Hg2Zn2S3Se in Cm, neutral Se(Hg) defect (next to 4 S), 32-atom cell, from the pure elements | PET-MAD-S 1.6 (machine-learned potential) | E_form 2.03 eV
Mn2PtNi5 in Pbam, neutral Pt-on-Mn antisite, 32-atom cell, from the pure elements | optPBE-vdW (remark: doubtful: it includes the strain energy of another functional's geometry) | E_form 1.00 eV